Calculated properties

* LiPdAl2 (Fm-3m, No. 225): rSCAN N(E) within ~0.4 eV of EF 0.203 states/eV per atom
* ZrTi3Cr2N6 (P2/m, No. 10), C_N (next to 4 Cr and 2 Ti), 8.33% C doping: LAK (remark: doubtful) N(E) within ~0.4 eV of EF 0.343 states/eV per atom, spin polarization near EF -12.54 %, net magnetic moment of the simulation cell (spin only) 7.882 μB, highest spin moment of any atom 2.455 μB
* rutile iridium(IV) oxide: DFT (r2SCAN) N(E) within ~0.4 eV of EF 0.464 states/eV per atom
* α-elemental tin, Cu_i×, 32 atoms per supercell: vdW-DF2 N(E) within ~0.4 eV of EF 0.203 states/eV per atom
* ThAl3 (P63/mmc), neutral Th-on-Al antisite, 24-atom cell: r2SCAN+SOC N(E) within ~0.4 eV of EF 0.510 states/eV per atom
* MgMn (Pm-3m, No. 221), Zn_Mn, 1/16 substitution: optB88-vdW N(E) within ~0.4 eV of EF 0.910 states/eV per atom, spin polarization near EF -6.36 %, net magnetic moment of the simulation cell (spin only) 4.684 μB, highest spin moment of any atom 3.616 μB
* TaCo2 (R-3m), neutral Co vacancy (site 2 of 2), under +1% of biaxial strain in the (111) plane, 24-atom cell: DFT (PBE) N(E) within ~0.4 eV of EF 1.427 states/eV per atom, spin polarization near EF -0.42 %, highest spin moment of any atom 0.016 μB
* TiNb5CrWC4 (Pm, No. 6): DFT (PBE) N(E) within ~0.4 eV of EF 0.512 states/eV per atom
* WC-type niobium(III) nitride, V_Nb×, 36 atoms per supercell: DFT (r2SCAN) N(E) within ~0.4 eV of EF 0.195 states/eV per atom
* SnPtS2Te2 (P2/m, No. 10), Br_Te, 12.5% Br doping: DFT-LDA N(E) within ~0.4 eV of EF 0.318 states/eV per atom
* ordered Si1.5Ge0.5C (Pmm2, No. 25), V_C× (site 2 of 3), 24 atoms per supercell: DFT (PBE) N(E) within ~0.4 eV of EF 0.188 states/eV per atom
* ScNb3Re2 (Cm, No. 8), Zr_Sc, 1/6 substitution: rev-vdW-DF2 N(E) within ~0.4 eV of EF 0.581 states/eV per atom
* CoPdAs (Pnma, No. 62): DFT (PBEsol) N(E) within ~0.4 eV of EF 0.493 states/eV per atom
* Ta2F (Fmmm): DFT (PBEsol) N(E) within ~0.4 eV of EF 0.675 states/eV per atom
* C15 ZrMo2 (Fd-3m): DFT (r2SCAN) N(E) within ~0.4 eV of EF 0.570 states/eV per atom
* NiAl (Cmmm), Pd substituting for Ni, under -2% of biaxial strain in the (110) plane, 12.5% Pd: DFT (PBEsol) N(E) within ~0.4 eV of EF 0.413 states/eV per atom